Computed values

r2SCAN meta-GGA predicts that Ni2AgCu5 (C2/m) (+3% uniaxial strain along [001]) has a lattice parameter a of 16.71 angstrom, a b of 2.551 angstrom, a cell parameter along the c axis of 4.548 angstrom, a ρ of 9.347 g/cm^3, a mean distance to the closest neighbouring atom of 2.492 angstrom and a min. Cu–1NN distance of 2.463 angstrom.